{"compound": "Pd₃Ni₃Pt₂Ge₄Si₄", "space_group": "I4mm", "method": "PET-OMat-S (machine-learned potential)", "E_f [eV atom⁻¹]": -0.39}
{"compound": "SnNa₂F₆", "space_group": "P3̄1m", "system": "substitutional O on the F site (O(F)), substituted fraction x = 1/36", "method": "HSE06 hybrid DFT", "calculated largest spacing between adjacent energy levels near the Fermi level [eV]": 4.025, "calculated electronic gap between occupied and empty levels [eV]": 4.025, "net spin magnetisation per cell [μB]": 1, "largest local magnetic moment (spin contribution) [μB]": 0.877}
{"compound": "Al₃RuSc₂", "space_group": "P6₃/mmc", "system": "(101̄0)-oriented surface, 13.7 Å thin film", "method": "r2SCAN meta-GGA", "specific surface energy [J/m2]": 1.50}
{"compound": "AlZnLa", "space_group": "Imm2", "method": "rMS-RPBEl", "remark": "doubtful: the average over energy may be far from the value at the Fermi level itself, and can even change the other way", "electronic density of states near the Fermi level (within about 0.4 eV) [states/eV per atom]": 0.572}
{"compound": "Co5Ga3", "space_group": "Cmmm", "system": "In substituting for Ga (8-fold site), 1 in 12", "method": "r2SCAN meta-GGA", "electronic density of states near the Fermi level (within about 0.4 eV) [states/eV per atom]": 0.539, "spin polarisation of the electronic states near the Fermi level [%]": -27.30, "net spin magnetisation per cell [μB]": 24.34, "largest local magnetic moment (spin contribution) [μB]": 2.189}
{"compound": "Al₂SeSTe", "space_group": "Cc", "method": "r2SCAN meta-GGA", "bulk modulus [GPa]": 29}
{"compound": "CuZrSi₂", "space_group": "P4/nmm", "method": "r2SCAN meta-GGA", "electronic density of states near the Fermi level (within about 0.4 eV) [states/eV per atom]": 0.339}
{"compound": "TcCs₂Br₄I₂", "space_group": "I4/mmm", "system": "(100)-oriented surface, 3.9 Å thin film", "method": "rev-vdW-DF2", "remark": "doubtful: it includes the strain energy of another functional's geometry", "specific surface energy [J/m2]": 0.21}